With HSE06-D3(BJ)//r2SCAN+rVV10, we obtain for the etch step (*Si)2SiF2 + HF(g) + NH3(g) → (*Si)SiF3 + *SiH + NH3(g) (HF breaking the Si-Si back bond, with NH3 as the proton's relay; once the site has reacted with 1 HF) on Si(111) with one H on each top Si atom (periodic surface cell, 1.15 nm² in area) (remark: r2SCAN+rVV10 missed its lab check on barriers) an Ea from the adsorbed state of 0.83 eV.
With r2SCAN meta-GGA, we obtain for a Zn atom (bonded to 4 O; 3.24 Å from the defect) (the higher in coupling of 2 such) at an O vacancy with one H 2.2 Å away (charge -1; as H on metal; the missing O was bonded to 1 In and 3 Zn; the metals nearest to the vacant site are Zn at 1.6 Å, In at 1.9 Å, Zn at 2.1 Å, Zn at 2.2 Å and Zn at 3.2 Å) in amorphous In-Zn mixed oxide with a molar In-to-Zn ratio of 1:3 (remark: such values missed their lab check; a learned potential made the glass; the structure isn't a minimum in HSE06; it may ionize in a larger cell; metals trap two of the electrons, and in HSE06 such forms are almost never as stable as charge +1) a C_Q(⁶⁷Zn) of -18.5 MHz and a ηQ of 0.87.